amorphous In-Zn-O with In:Zn = 1:5, O atom (bonded to 1 In and 3 Zn; 3.53 Å from the defect) at an O vacancy (charge 0; the missing O was bonded to 1 In and 3 Zn; nearest metals Zn at 1.6 Å, Zn at 2.1 Å, Zn at 2.3 Å, In at 2.6 Å and Zn at 3.3 Å)
functional: DFT-r2SCAN
remark: not checked against measurements; a learned potential made the glass; with the core hole its sign may differ
initial-state O 1s binding-energy shift (relative to its element's mean in the defect-free film): -0.01 eV
initial-state O 1s binding-energy shift (relative to the same atom without the defect): -0.04 eV

amorphous In-Ga-Zn oxide (In:Ga:Zn = 1:4:1), O atom (bonded to 1 In and 2 Ga; 3.68 Å from the defect) at interstitial H (charge -1; as H on metal; nearest metals Ga at 1.6 Å, Zn at 1.8 Å, Ga at 2.8 Å, Ga at 2.9 Å and Ga at 3.0 Å)
functional: DFT-r2SCAN
remark: not checked against measurements; a learned potential made the glass; usually not the lowest form at this charge; without the cell's charged background, about 0.2 eV higher per unit of positive charge; with the core hole its sign may differ
initial-state O 1s binding-energy shift (relative to its element's mean in the defect-free film): -0.42 eV
initial-state O 1s binding-energy shift (relative to the same atom without the defect): -0.06 eV

amorphous In-Zn-O with In:Zn = 1:1, O atom (bonded to 1 In and 3 Zn; 3.19 Å from the defect) at an O vacancy (charge 0; the missing O was bonded to 1 In and 2 Zn; nearest metals Zn at 1.4 Å, Zn at 1.7 Å, In at 1.9 Å, Zn at 3.4 Å and Zn at 3.5 Å)
functional: DFT-r2SCAN
remark: not checked against measurements; a learned potential made the glass; with the core hole its sign may differ
initial-state O 1s binding-energy shift (relative to its element's mean in the defect-free film): 0.12 eV
initial-state O 1s binding-energy shift (relative to the same atom without the defect): 0.01 eV

amorphous Ga-Zn-O with Ga:Zn = 1:1, O atom (bonded to 1 Ga and 3 Zn; 2.65 Å from the defect) at an O vacancy holding one H (charge -1; as H on metal; the missing O was bonded to 2 Ga and 1 Zn; nearest metals Ga at 1.4 Å, Ga at 2.0 Å, Zn at 2.0 Å, Ga at 3.3 Å and Ga at 3.5 Å)
functional: DFT-r2SCAN
remark: not checked against measurements; a learned potential made the glass; metals trap two of the electrons; includes a lasting rearrangement of the glass; without the cell's charged background, about 0.2 eV higher per unit of positive charge; with the core hole its sign may differ
initial-state O 1s binding-energy shift (relative to its element's mean in the defect-free film): 0.53 eV
initial-state O 1s binding-energy shift (relative to the same atom without the defect): -0.04 eV

amorphous Ga-Zn oxide (Ga:Zn = 2:1), O atom (bonded to 2 Ga and 1 Zn; 2.99 Å from the defect) at an O vacancy (charge 0; the missing O was bonded to 2 Ga and 2 Zn; nearest metals Zn at 2.1 Å, Ga at 2.2 Å, Ga at 2.2 Å, Zn at 2.3 Å and Ga at 3.5 Å)
functional: DFT-r2SCAN
remark: not checked against measurements; a learned potential made the glass; with the core hole its sign may differ
initial-state O 1s binding-energy shift (relative to its element's mean in the defect-free film): -0.16 eV
initial-state O 1s binding-energy shift (relative to the same atom without the defect): -0.19 eV

amorphous In-Ga-Zn oxide (In:Ga:Zn = 1:2:1), O atom (neighbours Zn at 1.92 Å (which has 3 O), Ga at 2.00 Å (4 O), Zn at 2.10 Å (5 O), In at 2.11 Å (4 O); 2.46 Å from the defect) at an O vacancy holding one H (charge +1; as H on metal; the missing O was bonded to 1 In, 1 Ga and 1 Zn; nearest metals Ga at 1.8 Å, Zn at 2.3 Å, In at 2.6 Å, Ga at 3.2 Å and Zn at 3.3 Å)
functional: DFT-r2SCAN
remark: not checked against measurements; a learned potential made the glass; without the cell's charged background, about 0.2 eV higher per unit of positive charge; with the core hole its sign may differ
initial-state O 1s binding-energy shift (relative to its element's mean in the defect-free film): 0.91 eV
initial-state O 1s binding-energy shift (relative to the same atom without the defect): 0.74 eV

amorphous In-Ga-Zn-O (In:Ga:Zn = 1:1:4), O atom (bonded to 1 Ga and 3 Zn; 2.83 Å from the defect) at an O vacancy holding one H (charge -1; as H on metal; the missing O was bonded to 1 Ga and 2 Zn; nearest metals Ga at 1.6 Å, Zn at 1.7 Å, Zn at 2.3 Å, Zn at 3.1 Å and Zn at 3.2 Å)
functional: DFT-r2SCAN
remark: not checked against measurements; a learned potential made the glass; metals trap two of the electrons, and in HSE06 such forms are almost never as stable as charge +1; without the cell's charged background, about 0.2 eV higher per unit of positive charge; with the core hole its sign may differ
initial-state O 1s binding-energy shift (relative to its element's mean in the defect-free film): 0.40 eV
initial-state O 1s binding-energy shift (relative to the same atom without the defect): 0.27 eV

amorphous In-Ga oxide (In:Ga = 1:5), O atom (bonded to 3 Ga; 3.92 Å from the defect) at an O vacancy (charge +2; the missing O was bonded to 3 Ga; nearest metals Ga at 1.6 Å, Ga at 2.0 Å, Ga at 2.1 Å, In at 2.9 Å and Ga at 3.6 Å)
functional: DFT-r2SCAN
remark: not checked against measurements; a learned potential made the glass; without the cell's charged background, about 0.2 eV higher per unit of positive charge; with the core hole its sign may differ
initial-state O 1s binding-energy shift (relative to its element's mean in the defect-free film): 0.96 eV
initial-state O 1s binding-energy shift (relative to the same atom without the defect): 0.66 eV

amorphous In-Ga-O with In:Ga = 2:1, O atom (neighbours Ga at 1.97 Å (which has 6 O), In at 2.06 Å (5 O), In at 2.22 Å (6 O), Ga at 2.30 Å (5 O); 2.05 Å from the defect) at an O vacancy (charge +2; the missing O was bonded to 2 In and 1 Ga; nearest metals In at 2.2 Å, In at 2.2 Å, Ga at 2.9 Å, In at 3.1 Å and Ga at 3.2 Å)
functional: DFT-r2SCAN
remark: not checked against measurements; a learned potential made the glass; without the cell's charged background, about 0.2 eV higher per unit of positive charge; with the core hole its sign may differ
initial-state O 1s binding-energy shift (relative to its element's mean in the defect-free film): 0.07 eV
initial-state O 1s binding-energy shift (relative to the same atom without the defect): 0.81 eV

amorphous In-Ga-Zn-O (In:Ga:Zn = 3:2:1), O atom (bonded to 2 In and 2 Ga; 2.44 Å from the defect) at interstitial H (charge -1; as H on metal; nearest metals Ga at 1.7 Å, Zn at 1.7 Å, Ga at 2.4 Å, In at 2.9 Å and In at 2.9 Å)
functional: DFT-r2SCAN
remark: not checked against measurements; a learned potential made the glass; usually not the lowest form at this charge; without the cell's charged background, about 0.2 eV higher per unit of positive charge; with the core hole its sign may differ
initial-state O 1s binding-energy shift (relative to its element's mean in the defect-free film): 0.07 eV
initial-state O 1s binding-energy shift (relative to the same atom without the defect): -0.35 eV

amorphous In-Ga-Zn-O (In:Ga:Zn = 2:3:1), O atom (bonded to 1 Ga and 2 Zn; 3.82 Å from the defect) at an O vacancy holding one H (charge +1; as H on metal; the missing O was bonded to 1 In and 2 Ga; nearest metals Ga at 1.8 Å, In at 1.9 Å, Ga at 2.8 Å, Ga at 3.3 Å and Ga at 3.4 Å)
functional: DFT-r2SCAN
remark: not checked against measurements; a learned potential made the glass; without the cell's charged background, about 0.2 eV higher per unit of positive charge; with the core hole its sign may differ
initial-state O 1s binding-energy shift (relative to its element's mean in the defect-free film): -0.78 eV
initial-state O 1s binding-energy shift (relative to the same atom without the defect): 0.04 eV

amorphous In-Ga-Zn oxide (In:Ga:Zn = 10:1:1), O atom (neighbours Ga at 1.84 Å (which has 4 O), Zn at 1.91 Å (4 O), In at 2.13 Å (5 O), In at 2.51 Å (6 O); 2.54 Å from the defect) at an O vacancy with one H 2.5 Å away (charge -1; as H on metal; the missing O was bonded to 2 In and 1 Ga; the metals nearest to the vacant site are In at 1.4 Å, Ga at 1.6 Å, In at 2.2 Å, In at 3.2 Å and In at 3.5 Å)
functional: DFT-r2SCAN
remark: not checked against measurements; a learned potential made the glass; metals trap two of the electrons, and in HSE06 such forms are almost never as stable as charge +1; without the cell's charged background, about 0.2 eV higher per unit of positive charge; with the core hole its sign may differ
initial-state O 1s binding-energy shift (relative to its element's mean in the defect-free film): -0.04 eV
initial-state O 1s binding-energy shift (relative to the same atom without the defect): -0.59 eV